Formula; Symmetry; Functional; Remark; Result
Mn2InF5; P21; r2SCAN+U; -; calculated energy band gap 3.37 eV
TaCo₂As₃; Pnma; r2SCAN+rVV10; -; V/N 14.6 Å^3/atom
GeSiS; Cmcm; r2SCAN+rVV10; -; V/N 21.9 Å^3/atom
FeNi₂Bi; Pmna; r2SCAN+rVV10; the magnetic order is undecided; "maximum local magnetic moment 3.17 μB; magnetic polarization J 0.71 T; magnitude of the spin polarisation of the Fermi-level density of states 39 %; energy gain of the FM state over the most stable alternative spin configuration 0.0 meV per magnetic atom"
RbK2NbSe4; I-42m; HSEsol; -; calculated energy band gap 2.48 eV
FeIr₂B; P6₃/mmc; r2SCAN meta-GGA; -; "ρ_calc 15.53 g/cc; signed distance to the hull of all other phases (positive above) 38 meV per atom; E_coh 6.47 eV atom⁻¹; N(EF) 0.55 per eV per atom"
Sc₂TiPt₃; Immm; r2SCAN meta-GGA; -; calculated energy band gap 0.00 eV
Co₂Mn₃SiO₁₀(OH)₂(100); P2/m; r2SCAN+rVV10; -; surface energy σ 1.34 J m-2
V₃MnFe₂; P4/mmm; r2SCAN meta-GGA; -; total magnetic moment per atom 0.31 Bohr magnetons per atom
AgVF7; Imma; r2SCAN meta-GGA; -; V/N 15.6 Å^3/atom
SrRh₂Se₄; Pnma; r2SCAN+rVV10; -; total magnetic moment per atom 0.00 Bohr magnetons per atom
AuGa₃O₆; Pmc2₁; r2SCAN meta-GGA; -; "ρ_calc 6.28 g/cc; signed distance to the hull of all other phases (positive above) 43 meV per atom; E_coh 4.46 eV atom⁻¹"